hafnium at the coincidence-lattice interface of molybdenum (110) with the oxygen-terminated (0001) face of α-quartz SiO2, area per solute 1.19 nm², supercell with 17:6 surface cells, rotation angle 4.7°, in-plane strains in SiO2 of -0.9% and -4.3% | DFT (r2SCAN) (remark: not checked against measurements; an idealized interface, with no sites tried inside the SiO2; the partner has distorted; the conductor would break within itself first; the fracture surfaces are metastable; the bare oxygen-rich face may have a lower form) | fracture-surface segregation energy of a solute in Mo, from a bulk substitutional site to the Mo fracture surface, negative if bound -0.79 eV
Sc at the coincidence interface of Mo(110) with N-terminated TiN(111), one solute atom per 0.98 nm², matched at 14:13 surface cells, rotated by 0.8°, TiN strained by 0.2% and -2.7% | DFT (r2SCAN) (remark: not checked against measurements; an idealized interface, with no sites tried inside the TiN; the fracture surfaces are metastable) | ΔE_seg^s, bulk Mo substitutional site → TiN fracture surface (negative if segregation is favored) -4.96 eV
scandium at the Σ7 (321)[-111] symmetric tilt grain boundary in body-centered cubic molybdenum, 1 solute atom per 0.93 nm² | DFT (r2SCAN) (remark: not checked against measurements) | solute energy at the most stable free-surface site on either side of the fracture, relative to substitutional solution in bulk Mo (negative = segregates) -1.27 eV
Ti at the coincidence interface of Mo(110) with Ti(0001), one solute atom per 1.05 nm², matched at 15:14 surface cells, rotated by 0.4°, Ti strained by 1.4% and -0.6% | DFT (r2SCAN) (remark: not checked against measurements; an idealized interface, with no sites tried inside the Ti; the partner has distorted; a lower, rearranged form isn't counted; the host has moments that may be an artifact) | fracture-surface segregation energy of a solute in Mo, from a bulk substitutional site to the Mo fracture surface, negative if bound -0.08 eV
In at the coincidence interface of Mo(110) with bcc Ta(110), one solute atom per 0.63 nm², matched at 9:8 surface cells, rotated by 19.5°, Ta strained by 1.1% and 1.1% | DFT (r2SCAN) (remark: not checked against measurements; an idealized interface, with no sites tried inside the Ta; an atom of the conductor has entered the other material) | fracture-surface segregation energy of a solute in Mo, from a bulk substitutional site to the Mo fracture surface, negative if bound -2.71 eV